Computed values

amorphous InGaZnO4 of low density (5.24 g/cm³), Zn atom (bonded to 4 O; 3.06 Å from the defect) at an O vacancy (charge +2; the missing O was bonded to 1 In, 1 Ga and 1 Zn; nearest metals In at 2.2 Å, Zn at 2.2 Å, Ga at 2.8 Å, Zn at 3.1 Å and In at 3.5 Å)
functional: LAK on r²SCAN geometries
remark: such values missed their lab check; a learned potential made the glass; includes a lasting rearrangement of the glass; the sign means little, as η is near 1
⁶⁷Zn NMR quadrupolar coupling parameter C_Q: -23.8 MHz